Calculated properties

Calculations on ScAlPAs [P3m1, trigonal] with PBEsol yield a second-order elastic constant C13 of 57.09 GPa, a second-order elastic constant C33 of 91.77 GPa, a second-order elastic constant C44 of 8.16 GPa, a Poisson's ratio (Hill) of 0.405, a polycrystalline P-wave velocity of 5.297 km s⁻¹ and a transverse acoustic velocity v_T in polycrystalline form of 2.118 km s⁻¹. Calculations on LiIn3As2Te2 [P-4m2] with PBEsol yield a second-order elastic constant C13 of 28.15 GPa, a second-order elastic constant C33 of 47.92 GPa, a second-order elastic constant C44 of 14.96 GPa, a Poisson's ratio (Hill) of 0.318, a polycrystalline P-wave velocity of 3.337 km s⁻¹ and a transverse acoustic velocity v_T in polycrystalline form of 1.723 km s⁻¹. Calculations on MgTiRu2 [P4/mmm, tetragonal] with PBEsol yield a second-order elastic constant C13 of 109.3 GPa, a second-order elastic constant C33 of 219.4 GPa, a second-order elastic constant C44 of 74.26 GPa, a polarization-averaged intraband plasma energy of 6.087 eV, an unscreened plasma energy in the basal plane of 6.147 eV and a Drude ħω_p (c-axis component) of 5.967 eV. Calculations on SnGeSi4 [I-4m2, tetragonal] with GAM yield a second-order elastic constant C13 of 46.18 GPa, a second-order elastic constant C33 of 133.9 GPa, a second-order elastic constant C44 of 66.58 GPa, a Poisson's ratio (Hill) of 0.201, an estimated Vickers hardness (empirical correlation) of 8.460 GPa and a polycrystalline P-wave velocity of 6.405 km s⁻¹.